First-principles data

* Ba3O15Ta4Tc (P4/mbm, tetragonal): DFT-r2SCAN density 7.76 g/cm³, energy above competing phases 8 meV/atom, cohesive energy 6.86 eV/atom
* CN2OZn2 (P3m1, trigonal): r2SCAN+rVV10 density 4.37 g/cm³, energy above competing phases 53 meV/atom, cohesive energy 4.53 eV/atom
* CoPtGa2O6 (R3): r2SCAN+U density 7.96 g/cm³, energy above competing phases 71 meV/atom
* CuMgO2 (C2/m): r2SCAN+U density 5.13 g/cm³, energy above competing phases 28 meV/atom
* Sr2BiFeO6 (P21/c): r2SCAN+U density 6.72 g/cm³, energy above competing phases -16 meV/atom
* BiGaO2 (Pna2_1, orthorhombic): r2SCAN+rVV10 density 8.04 g/cm³, energy above competing phases 368 meV/atom, cohesive energy 4.08 eV/atom, states at Fermi level 0.28 per eV per atom
* O7Ta2Zr (P2_1/c, monoclinic): r2SCAN+rVV10 density 7.94 g/cm³, energy above competing phases 15 meV/atom, cohesive energy 7.58 eV/atom
* Pt2Sb3V (Imm2, orthorhombic): r2SCAN+rVV10 density 10.58 g/cm³, cohesive energy 4.71 eV/atom, states at Fermi level 0.37 per eV per atom
* Sc2SeS (R3m): DFT-r2SCAN density 4.38 g/cm³, energy above competing phases 39 meV/atom, states at Fermi level 0.14 per eV per atom
* As5Ge3Sc (P4/nmm, tetragonal): r2SCAN+rVV10 density 5.84 g/cm³, energy above competing phases 148 meV/atom, cohesive energy 3.78 eV/atom, states at Fermi level 0.28 per eV per atom
* CmPS3 (P2_1/c, monoclinic): r2SCAN+rVV10 density 5.95 g/cm³, energy above competing phases 47 meV/atom, cohesive energy 4.65 eV/atom
* GeScTa6 (P4/nmm, tetragonal): DFT-r2SCAN density 13.64 g/cm³, energy above competing phases 91 meV/atom, cohesive energy 7.12 eV/atom, states at Fermi level 0.87 per eV per atom